Simulation summary

CaNbPd6 (P4/mmm), La substituting for Ca, 1 in 4 by LDA (remark: doubtful: it includes the strain energy of another functional's geometry) => substitution energy -0.85 eV
La3Ru2Sn7 (P2/m), point defect Al_Sn (site 2 of 4), 1 in 14 by r2SCAN+SOC (remark: doubtful: it includes the strain energy of another functional's geometry) => substitution energy 0.36 eV